The (100) facet of CaRh2Si2 [I4/mmm] (6.1 Å film) was studied in HSE06 (remark: doubtful: it includes the strain energy of another functional's geometry), where its γ_surf equals 1.8 J/m2.
The (11-20) facet of CGe3Si6 [R3m] (7.5 Å film) was studied in HSE06 (remark: doubtful: it includes the strain energy of another functional's geometry), where its γ_surf equals 1.0 J/m2.
Within optPBE-vdW, the (10-11) facet of Mo2Nb3W2 [R-3m] (7.7 Å film) (remark: doubtful: it includes the strain energy of another functional's geometry) is found to have a γ_surf of 3.2 J/m2.
Within EAM (force field), the (100) facet of AlNi7 [I4/mmm] (7.0 Å film) is found to have a γ_surf of 2.0 J/m2.
Within LDA, the (001) surface of Sc3GeTe2 [Fddd] (12.0 Å film) (remark: doubtful: it includes the strain energy of another functional's geometry) is found to have a γ_surf of 1.5 J/m2.
The (100) surface of Mg3PdCu [Cmcm] (6.7 Å film) was studied in r2SCAN, where its γ_surf equals 1.1 J/m2.
Within PET-MAD-S 1.6 (machine-learned potential), the (100) facet of CuGaSrZn2 [Imm2] (8.5 Å film) is found to have a γ_surf of 0.9 J/m2.
The (110) facet of dimanganese arsenide (Mn2As) [F-43m] (5.8 Å film) was studied in LDA (remark: doubtful: it includes the strain energy of another functional's geometry), where its γ_surf equals 2.2 J/m2.
Within r2SCAN, the (10-10) facet of Cu2Ti [P6/mmm] (10.9 Å film) is found to have a γ_surf of 2.3 J/m2.
Within PBEsol, the (010) facet of Co6Ga5Hf [Cmmm] (18.3 Å film) is found to have a γ_surf of 1.7 J/m2.
The (10-10) facet of CGaMnTi [P63mc] (7.7 Å film) was studied in MACE-MPA-0 (machine-learned potential), where its γ_surf equals 2.2 J/m2.
The (010) facet of AgPdS4 [P2/c] (3.9 Å film) was studied in r2SCAN, where its γ_surf equals 0.2 J/m2.
Within HISS, the (110) facet of MoNb2W2 [Fmm2] (5.2 Å film) (remark: doubtful: it includes the strain energy of another functional's geometry) is found to have a γ_surf of 3.5 J/m2.
The (11-20) facet of AlAuTi [P-6m2] (4.3 Å film) was studied in HSE06 (remark: doubtful: it includes the strain energy of another functional's geometry), where its γ_surf equals 1.7 J/m2.
Within WC, the (11-20) surface of Pb4SnS4Te [R3m] (6.3 Å film) (remark: doubtful: it includes the strain energy of another functional's geometry) is found to have a γ_surf of 0.5 J/m2.
The (100) surface of Ga2BAs3 [I-4m2] (5.6 Å film) was studied in MS-PBEl (remark: doubtful: it includes the strain energy of another functional's geometry), where its γ_surf equals 0.7 J/m2.